DFT results

Compound & Case & Functional & Remark & Result \\
\hline
amorphous InGaZnO$_{4}$ with a low mass density of 4.75 g cm⁻³ & Ga atom (bonded to 4 O; 3.27 Å from the defect) at interstitial H (charge -1; as H on metal; nearest metals Zn at 1.7 Å, In at 1.8 Å, Zn at 2.9 Å, In at 3.2 Å and Ga at 3.3 Å) & r2SCAN & such values missed their lab check; a learned potential made the glass; usually not the lowest form at this charge; the sign means little, as η is near 1 & ⁷¹Ga C_Q -16.3 MHz; asymmetry η$_{Q}$ of the quadrupole coupling tensor 0.99 \\
amorphous Ga2O3 & Ga atom (bonded to 5 O; to 6 O without the defect; 2.58 Å from the defect) at an O vacancy (charge +2; the missing O was bonded to 4 Ga; nearest metals Ga at 1.9 Å, Ga at 2.1 Å, Ga at 2.4 Å, Ga at 2.6 Å and Ga at 3.1 Å) & LAK on r2SCAN geometries & such values missed their lab check; a learned potential made the glass & ⁷¹Ga C_Q 16.9 MHz \\